Computed values

## CaCuTeF (space group P4/nmm, No. 129), (001) biaxial strain, ε = -0.75%
PBEsol results
strain-induced change in total energy: 0.703 meV/atom
mean in-plane stress σ∥ (positive = tensile): -0.742 GPa

## AlB2-type ScB2 (space group P6/mmm)
LDA results
electronic density of states near the Fermi level (within about 0.4 eV): 0.306 states/eV per atom

## PtPbSbO6 (space group P312, No. 149)
r2SCAN results
remark: without LO-TO splitting
maximum zone-center phonon frequency (no LO-TO splitting): 617 cm^-1

## Ba2ScAuO6 (space group Fm-3m), on the lattice of Ba2YAuO6
HSE06 results
calculated bandgap energy: 2.5 eV

## TaV2Si6 (space group C222, No. 21), in the unit cell of TaNb2Si6
r2SCAN results
electronic density of states near the Fermi level (within about 0.2 eV): 0.472 states/eV per atom

## Al3BN3Sb (space group P3m1)
r2SCAN+SOC results
electronic density of states near the Fermi level (within about 0.2 eV): 0.119 states/eV per atom

## Ni2AuIn (space group P4/mmm, No. 123)
AM05 results
E_f: -0.1 eV atom⁻¹

## Zn2Cu (space group P4/nmm, No. 129), (001) biaxial strain, ε = -3.6%
HISS results
remark: without LO-TO splitting
maximum zone-center phonon frequency (no LO-TO splitting): 215 cm^-1

## LaCu2BiO2Se2 (space group P4mm, No. 99)
HSE06 results
calculated Eg^dir: 1.066 eV

## V2CuS4 (space group Imm2, No. 44), at 10 GPa
r2SCAN results
remark: without LO-TO splitting
maximum zone-center phonon frequency (no LO-TO splitting): 483 cm^-1

## KLi2LaP2 (space group P-3m1, No. 164)
SCAN results
calculated bandgap energy: 1.4 eV

## B19 TiAu, (001) biaxial strain, ε = +0.5%
EAM (force field) results
remark: without LO-TO splitting
maximum zone-center phonon frequency (no LO-TO splitting): 212 cm^-1

## rock-salt ZrC (space group Fm-3m), +3% biaxial strain in the (110) plane, other dimensions held
LDA results
remark: without LO-TO splitting
maximum zone-center phonon frequency (no LO-TO splitting): 427 cm^-1
measured: unstrained ZrC (Fm-3m): zone-centre TO phonon = 13 THz (zone-centre optical mode, TO and LO not distinguished)

## Mg2CdZnO4 (space group R3m, No. 160)
MACE-MPA-0 (machine-learned potential) results
compression modulus: 149 GPa

## InGaS3 (space group Cmc2_1, No. 36)
HSE06+D3(BJ) results
Γ-point frequency of the computational cell's topmost phonon branch: 406.8 cm^-1

## TiNbNi8Ga2 (space group P-1)
PBEsol results
calculated bandgap energy: 0.0 eV